First-principles data

With rev-vdW-DF2, we obtain for VSSe (Cm, No. 8) a ΔHf of -0.88 eV per atom.
Calculations on As₂Ga₂S₃Te₃ (R3m, No. 160) with r2SCAN+rVV10 yield a ΔHf of -0.26 eV per atom.
With DFT-PBEsol, we obtain for Ti₃NbAl₂ (P4/mmm, No. 123) a ΔHf of -0.28 eV per atom.
With DFT-PBEsol, we obtain for Sr₂PbSb₂ (Cmc2₁, No. 36) a ΔHf of -0.72 eV per atom.
With PET-OMat-S (machine-learned potential), we obtain for Au₃AgIn₂ (P3m1, No. 156) a ΔHf of -0.05 eV per atom.
Calculations on PdPbBr₆ (R-3m, No. 166) with DFT (LDA) (remark: doubtful: it includes the strain energy of another functional's geometry) yield a ΔHf of -0.75 eV per atom.
With DFT-PBEsol, we obtain for In3GaO (Pm-3m) a ΔHf of -0.16 eV per atom.
With DFT-HSE06, we obtain for ordered NiGe₀.₅Si₀.₅ (P2₁, No. 4) (remark: doubtful: it includes the strain energy of another functional's geometry) a ΔHf of -0.29 eV per atom.
With DFT-PBEsol, we obtain for AgPt₄Zn₃ (I4/mmm, No. 139) a ΔHf of -0.41 eV per atom.
Calculations on SmIr3B (Pm-3m) with SevenNet-l3i5 (machine-learned potential) yield a ΔHf of -0.56 eV per atom.
Calculations on RuNi₃Al₄ (P4/mmm, No. 123) with SevenNet-0 (machine-learned potential) yield a ΔHf of -0.71 eV per atom.
Calculations on Sr₃RuS₆ (R-3c, No. 167) with MS-PBEl (remark: doubtful: it includes the strain energy of another functional's geometry) yield a ΔHf of -1.04 eV per atom.
Calculations on Au₂Cu₃NiGa₂ (Amm2, No. 38) with MACE-MPA-0 (machine-learned potential) yield a ΔHf of -0.10 eV per atom.
With PBEsol+D3(BJ), we obtain for ZnB₂C₈N₈ (P-3m1, No. 164) (remark: doubtful: it includes the strain energy of another functional's geometry) a ΔHf of 0.30 eV per atom.
With DFT (LDA), we obtain for ScAuAg (I4mm, No. 107) a ΔHf of -0.65 eV per atom.
Calculations on CdSnZn₂Te₄ (Aem2, No. 39) with AM05 (remark: doubtful: it includes the strain energy of another functional's geometry) yield a ΔHf of -0.17 eV per atom.
Calculations on MgAgGaSe₃ (Cm, No. 8) with DFT-r2SCAN yield a ΔHf of -0.82 eV per atom.
Calculations on SbGaNAs (Pmm2) with SCAN (remark: doubtful: it includes the strain energy of another functional's geometry) yield a ΔHf of 0.26 eV per atom.
Calculations on La₂Ru₄GeSb₃ (P-4m2, No. 115) with SevenNet-0 (machine-learned potential) yield a ΔHf of -0.59 eV per atom.
Calculations on Fe₃Co₄Ge₂ (P-3m1, No. 164) with DFT-HSE06 (remark: doubtful) yield a ΔHf of -0.31 eV per atom.
With DFT (LDA), we obtain for Li₂CuTaSe₂S₂ (Fmm2, No. 42) (remark: doubtful: it includes the strain energy of another functional's geometry) a ΔHf of -0.85 eV per atom.
With DFT-HSE06, we obtain for Ti7Ni (I4/mmm) (remark: doubtful: it includes the strain energy of another functional's geometry) a ΔHf of 0.07 eV per atom.
Experiment gives BaZrO3 (Pm-3m) a formation enthalpy of -3.6886 eV/atom (298 K). With MACE-MPA-0+D3(BJ) (machine-learned potential), we obtain for BaZrO₃ (I4/mcm, No. 140) a ΔHf of -3.47 eV per atom.
With DFT-PBEsol, we obtain for Ga₂AlB₂Sb₅ (R3m, No. 160) a ΔHf of 0.24 eV per atom.